Computed values

formula, symmetry, case, functional, result
CuTaF8, "Cmcm, No. 63", -, r2SCAN+rVV10, mean atomic volume 13.4 Å³/atom
InAlBi2, Pccm, -, r2SCAN+rVV10, net magnetization 0.00 μB/atom
Sc3N, "R3m, No. 160", -, DFT (r2SCAN), net magnetization 0.00 μB/atom
Co2Sn5, "C2/c, No. 15", -, DFT (r2SCAN), mean atomic volume 19.9 Å³/atom
TiCoB4, Cmmm, -, DFT (r2SCAN), calculated electronic band gap 0.00 eV
Nb2W6Mn, "P-3m1, No. 164", (01-13) facet, DFT (r2SCAN), surface energy γ 3.42 J/m²
NiMoO3, "Cmcm, No. 63", -, DFT (r2SCAN), net magnetization 0.00 μB/atom
CaIn2, "Imma, No. 74", -, DFT (r2SCAN), mean atomic volume 27.3 Å³/atom
Hf2GaN, "P6_3/mmc, No. 194", -, DFT (r2SCAN), mean atomic volume 15.4 Å³/atom
Y2FeNi9, Immm, -, DFT (r2SCAN), modulus of rigidity 74 GPa; Young's modulus E 192 GPa
CoMn2O5, "Cc, No. 9", -, r2SCAN+U, net magnetization 0.38 μB/atom
MgSO4·4H2O, "P1, No. 1", -, hybrid DFT (HSE06), calculated minimum vertical gap between the valence and conduction bands 7.33 eV
Lu3CuO5, "R-3, No. 148", -, DFT (r2SCAN), D_calc 9.14 g/cm^3; energy relative to competing phases 117 meV atom⁻¹; cohesion energy 6.64 eV atom⁻¹
Li(CF4)3(PF6), P-1, -, r2SCAN+rVV10, calculated minimum vertical gap between the valence and conduction bands 8.89 eV
Fe2PdS4, "Fd-3m, No. 227", -, r2SCAN+rVV10, calculated electronic band gap 0.00 eV
MgMoF8, "P-1, No. 2", -, r2SCAN+rVV10, mean atomic volume 12.4 Å³/atom